{"compound": "2×1-reconstructed Si(100) with each dimer atom terminated by one H", "system": "reaction Si-H* + B2H6 → Si-B2H5* + H2 (ligand exchange on a hydrogen-ended surface), surface supercell of 1.18 nm²", "method": "r2SCAN+rVV10", "remark": "not checked against measurements", "energy of adsorption before reaction, with negative values for bound states [eV]": -0.18}
{"compound": "α-cristobalite SiO2(101) terminated by 4.9 non-geminal single silanol groups per nm²", "system": "reaction O-SiMe3* + AlMe3 → O-AlMe2* + SiMe4 (inhibitor's displacement; following O-H* + SiMe3(NMe2) → O-SiMe3* + HNMe2; the grafted Si is bonded to one O of the surface), surface supercell of 1.63 nm²", "method": "rev-vdW-DF2//r2SCAN+rVV10", "remark": "not checked against measurements", "energy of adsorption before reaction, with negative values for bound states [eV]": -1.01, "energy of reaction between isolated reactants and isolated products [eV]": -0.84, "reaction energy at the most stable site found, from separated reactants to separated products [eV]": -1.01, "E(adsorbed products) − E(separated reactants), before desorption [eV]": -1.20, "desorption energy of the gaseous product [eV]": 0.37}
{"compound": "Si0.5Ge0.5(100), with OH on each dimer's Si and H on its Ge, on alternate sides of the row", "system": "etch step (*Ge)(*GeH)(*Si)Si(OH) + HF(g) → (*Ge)(*GeH)SiF(OH) + *SiH (HF breaking the Si-Si back bond), at the Si that starts bonded to O at 1.66, Si at 2.36, Ge at 2.40 and Ge at 2.47 Å, whose 2.36 Å bond breaks, 1.22 nm² cell", "method": "HSE06-D3(BJ)//r2SCAN+rVV10 with a ωB97M-V cluster correction", "remark": "not checked against measurements; one random arrangement of the alloy", "energy change on adsorption of the intact reactant (negative if bound) [eV]": -0.68, "reaction energy ΔEr (product relative to isolated reactants) [eV]": -1.07}